compound; space group; system; functional; work function [eV]
La2SI2; R-3m, no. 166; (0001)-oriented surface; r2SCAN+rVV10; 3.96
AlTaOs2; Fm-3m, no. 225; (110)-oriented surface; DFT (r2SCAN); 4.79
Ti5FeSb3; P63/mcm; (10-10) surface; DFT (r2SCAN); 4.33
ScCo2Si; Fm-3m; (210) surface; DFT (r2SCAN); 3.71
Co4Fe3; R-3, no. 148; (3-2-12)-oriented surface; DFT (r2SCAN); 4.90
ScIrTe; F-43m; (110) surface; DFT (r2SCAN); 3.65
NiCo; Pnma, no. 62; (010)-oriented surface; DFT (PBEsol); 5.18
Cu2P; Fm-3m, no. 225; (331)-oriented surface; r2SCAN+rVV10; 4.78
GaMn4Sb; P-6m2, no. 187; (11-20)-oriented surface; DFT (r2SCAN); 4.48
Ni2CoAc; R-3m, no. 166; (10-14)-oriented surface; DFT (PBEsol); 3.51
PbMgNa2; Cmcm, no. 63; (110)-oriented surface; DFT (r2SCAN); 2.95
Fe4LaBaAs4; P4/mmm, no. 123; (103)-oriented surface; DFT (r2SCAN); 3.71
Fe3Y; R-3m, no. 166; (01-12)-oriented surface; DFT (r2SCAN); 3.38
ZnNi5; Pmmn, no. 59; (301)-oriented surface; DFT (r2SCAN); 4.75
Pd2Co3V; C2/m, no. 12; (001)-oriented surface; DFT (r2SCAN); 4.63
SrGe4; R-3m, no. 166; (0001)-oriented surface; DFT (r2SCAN); 4.66